bare Ru(0001), (3-aminopropyl)triethoxysilane adsorbed, 1.01 nm² cell by optB88-vdW//r2SCAN+rVV10 (remark: not checked against measurements; crowded by its periodic images) => molecular E_ads, negative for exothermic adsorption -2.25 eV
amorphous SiO2 with 4.1×10¹⁴ OH/cm², MoOCl4 adsorbed, A = 1.45 nm² per cell by HSE06-D3(BJ)//r2SCAN+rVV10 (remark: not checked against measurements; one patch of a glass that a learned potential made; the slab has a lower form) => molecular E_ads, negative for exothermic adsorption -0.97 eV
bare W(110), butyl(dimethylamino)dimethylsilane adsorbed, 1.13 nm² cell by RPBE//r2SCAN+rVV10 (remark: not checked against measurements; crowded by its periodic images) => molecular E_ads, negative for exothermic adsorption 0.74 eV
model native oxide of Mo: a-MoO3, 4.1 OH nm⁻², H2O adsorbed on a full inhibitor layer of acetylacetone (enol) (bound by Hacac + OH* → C5H7O2* + H2O; 4.1 per nm²), A = 1.46 nm² per cell by optB88-vdW//r2SCAN+rVV10 (remark: r2SCAN+rVV10 missed its lab check on layers' densities and losses; includes a rearrangement of the surface; one patch of a glass that a learned potential made; the inhibitor has turned some surface atoms into loose molecules, and may etch) => molecular E_ads, negative for exothermic adsorption -0.92 eV
amorphous Al2O3 with 7.2×10¹⁴ OH/cm², diethylzinc adsorbed, A = 1.11 nm² per cell by HSE06-D3(BJ)//r2SCAN+rVV10 (remark: not checked against measurements; one patch of a glass that a learned potential made; the slab has a lower form) => molecular E_ads, negative for exothermic adsorption -1.15 eV
AlN(0001) slab in which three of every four top aluminum atoms carry NH2 and the fourth carries NH3, bis(ethylcyclopentadienyl)ruthenium adsorbed, A = 1.00 nm² per cell by HSE06-D3(BJ)//r2SCAN+rVV10 (remark: not checked against measurements; crowded by its periodic images; the polar slab has an unscreened field) => molecular E_ads, negative for exothermic adsorption -0.85 eV
amorphous Ta2O5 with 4.7×10¹⁴ OH/cm², bis(ethylcyclopentadienyl)ruthenium adsorbed, A = 1.27 nm² per cell by ωB97M-V//r2SCAN+rVV10 (remark: not checked against measurements; one patch of a glass that a learned potential made; the slab has a lower form) => molecular E_ads, negative for exothermic adsorption -1.48 eV
Si(100)-(2×1), with one OH and one H on each dimer, and every OH on the same side of the row, butanethiol adsorbed, 1.18 nm² cell by rev-vdW-DF2//r2SCAN+rVV10 (remark: not checked against measurements) => molecular E_ads, negative for exothermic adsorption -0.65 eV
amorphous Si3N4 with 4.3 NH2 and 4.3 NH per nm², Mo(CO)6 adsorbed on a full inhibitor layer of trichloro(propyl)silane (bound by Si(nPr)Cl3 + H* → SiC3H7Cl2* + HCl; 2.6 per nm²), 1.16 nm² cell by r2SCAN+rVV10 (remark: not checked against measurements; one patch of a glass that a learned potential made; the slab has a lower form) => molecular E_ads, negative for exothermic adsorption -0.60 eV
amorphous HfO2 with 6.7×10¹⁴ OH/cm², H2 adsorbed on a full inhibitor layer of butylphosphonic acid (bound by BuPO3H2 + OH* → PC4H10O3* + H2O; 3.3 per nm²), A = 1.19 nm² per cell by ωB97M-V//r2SCAN+rVV10 (remark: r2SCAN+rVV10 missed its lab check on layers' densities and losses; one patch of a glass that a learned potential made) => molecular E_ads, negative for exothermic adsorption -0.02 eV
clean C54-TiSi2(001) surface, aniline adsorbed, A = 1.57 nm² per cell by RPBE//r2SCAN+rVV10 (remark: not checked against measurements; includes a rearrangement of the surface; the slab has a lower form) => molecular E_ads, negative for exothermic adsorption -0.14 eV
clean Mo(110), bis(diethylamino)silane adsorbed on a full inhibitor layer of butanethiol (bound by BuSH → C4H9S* + ½ H2; 5.9 per nm²), less one molecule per cell,, A = 1.54 nm² per cell by r2SCAN+rVV10 (remark: not checked against measurements) => molecular E_ads, negative for exothermic adsorption -0.47 eV
TiN(100) (clean surface), H2 adsorbed on a full inhibitor layer of bis(dimethylamino)dimethylsilane (bound by SiMe2(NMe2)2 → SiC4H12N* + C2H6N*; 1.1 per nm²), A = 1.78 nm² per cell by r2SCAN+rVV10 (remark: this method missed its lab check on layers' densities and losses) => molecular E_ads, negative for exothermic adsorption -0.07 eV
clean Cu(111), RuO4 adsorbed on a full inhibitor layer of 2,2,6,6-tetramethyl-3,5-heptanedione (enol) (bound by Hthd → C11H19O2* + ½ H2; 1.3 per nm²), A = 1.48 nm² per cell by rev-vdW-DF2//r2SCAN+rVV10 (remark: not checked against measurements; the inhibitors move aside, over an unknown barrier) => molecular E_ads, negative for exothermic adsorption -2.99 eV
amorphous TiO2 with 4.1 OH per nm², bis(ethylcyclopentadienyl)ruthenium adsorbed on a full inhibitor layer of aniline (bound by aniline + OH* → C6H6N* + H2O; 2.7 per nm²), 1.46 nm² cell by rev-vdW-DF2//r2SCAN+rVV10 (remark: not checked against measurements; one patch of a glass that a learned potential made) => molecular E_ads, negative for exothermic adsorption -1.02 eV
amorphous InGaZnO4 with 6.9×10¹⁴ OH/cm², tricarbonyl(trimethylenemethane)ruthenium adsorbed, A = 1.16 nm² per cell by rev-vdW-DF2//r2SCAN+rVV10 (remark: not checked against measurements; one patch of a glass that a learned potential made; the slab has a lower form) => molecular E_ads, negative for exothermic adsorption -0.71 eV
Cu2O(100) with a bridging OH density of 5.6 nm⁻², as a model of the native oxide on Cu, tetrakis(dimethylamido)hafnium adsorbed on a full inhibitor layer of acetylacetone (enol) (bound by Hacac + OH* → C5H7O2* + H2O; 2.8 per nm²), A = 1.43 nm² per cell by rev-vdW-DF2//r2SCAN+rVV10 (remark: not checked against measurements) => molecular E_ads, negative for exothermic adsorption -0.51 eV
clean Co(0001), tetrakis(dimethylamido)hafnium adsorbed on a full inhibitor layer of (dimethylamino)trimethylsilane (bound by SiMe3(NMe2) → SiC5H14N* + ½ H2; 2.0 per nm²), less one molecule per cell,, A = 1.47 nm² per cell by rev-vdW-DF2//r2SCAN+rVV10 (remark: not checked against measurements) => molecular E_ads, negative for exothermic adsorption -1.02 eV
a-Si2N2O surface with 1.7 NH2 nm⁻², 3.4 OH nm⁻² and 3.4 NH nm⁻², HfCl4 adsorbed on a full inhibitor layer of (dimethylamino)trimethylsilane (bound by SiMe3(NMe2) + H* → SiC3H9* + C2H7N; 2.5 per nm²), less one molecule per cell,, A = 1.18 nm² per cell by rev-vdW-DF2//r2SCAN+rVV10 (remark: not checked against measurements; one patch of a glass that a learned potential made; the slab has a lower form) => molecular E_ads, negative for exothermic adsorption -0.83 eV
bare Ge(100), with buckled dimers (p(2×2)), GeCl4 adsorbed, 1.28 nm² cell by r2SCAN+rVV10 => molecular E_ads, negative for exothermic adsorption -0.47 eV
bare WC(0001), ending in W, bis(ethylcyclopentadienyl)ruthenium adsorbed on a full inhibitor layer of aniline (bound by aniline → C6H6N* + ½ H2; 3.4 per nm²), 0.88 nm² cell by optB88-vdW//r2SCAN+rVV10 (remark: not checked against measurements; crowded by its periodic images) => molecular E_ads, negative for exothermic adsorption -1.29 eV
a-WO3 with 4.1 OH/nm² (W native oxide model), MoO2Cl2 adsorbed on a full inhibitor layer of butanethiol (bound by BuSH + OH* → C4H9S* + H2O; 4.1 per nm²), less one molecule per cell,, A = 1.46 nm² per cell by optB88-vdW//r2SCAN+rVV10 (remark: not checked against measurements; includes a rearrangement of the surface; one patch of a glass that a learned potential made) => molecular E_ads, negative for exothermic adsorption -1.01 eV
hydroxylated m-ZrO2(-111), bridging OH coverage 4.5 nm⁻², MoCl5 adsorbed on a full inhibitor layer of aniline (bound by aniline + OH* → C6H6N* + H2O; 2.3 per nm²), less one molecule per cell,, A = 1.33 nm² per cell by optB88-vdW//r2SCAN+rVV10 (remark: not checked against measurements; includes a rearrangement of the surface) => molecular E_ads, negative for exothermic adsorption -2.39 eV